Task: estimate the SCAN result for CsHgBr3 [Pm-3m] (remark: doubtful).
Answer: density of states within about 0.2 eV of the Fermi level 0.124 states/eV per atom

Task: estimate the GGA-PBE result for fluorite-type CoSi2 [Fm-3m].
Answer: density of states within about 0.2 eV of the Fermi level 0.354 states/eV per atom and mean Fermi velocity 7.314 10⁵ m/s

Task: estimate the r²SCAN result for TiTaCu2 [Pmmm] (lattice parameters set to TiTaAl2 values).
Answer: density of states within about 0.2 eV of the Fermi level 1.076 states/eV per atom, mean Fermi velocity 3.763 10⁵ m/s, Drude plasma energy (mean over directions) 5.645 eV and resistivity times mean free path, ρλ (mean over directions) 7.134 10⁻¹⁶ Ω m²

Task: estimate the r²SCAN result for Ti2Cd [I4/mmm].
Answer: density of states within about 0.2 eV of the Fermi level 0.530 states/eV per atom, mean Fermi velocity 3.022 10⁵ m/s, Drude plasma energy (mean over directions) 3.327 eV, Drude plasma energy (in the basal plane) 3.470 eV, Drude plasma energy (along c) 3.020 eV and resistivity times mean free path, ρλ (mean over directions) 19.09 10⁻¹⁶ Ω m²

Q: What does PW91 give for ZrF2 [I4/mmm]?
A: The density of states within about 0.2 eV of the Fermi level is 0.672 states/eV per atom and the mean Fermi velocity is 2.676 10⁵ m/s.

Task: estimate the PW91 result for rock-salt TiC [Fm-3m].
Answer: density of states within about 0.2 eV of the Fermi level 0.146 states/eV per atom

Task: estimate the GGA-PBEsol result for HfNbN [P4/nmm] (lattice parameters set to TaNbN values).
Answer: density of states within about 0.2 eV of the Fermi level 0.602 states/eV per atom, Drude plasma energy (mean over directions) 4.511 eV, Drude plasma energy (in the basal plane) 4.874 eV, Drude plasma energy (along c) 3.680 eV, resistivity times mean free path, ρλ (mean over directions) 10.35 10⁻¹⁶ Ω m² and resistivity times mean free path, ρλ (in the basal plane) 9.174 10⁻¹⁶ Ω m²

Task: estimate the GGA-PBE result for OsO2 [P42/mnm].
Answer: density of states within about 0.2 eV of the Fermi level 0.447 states/eV per atom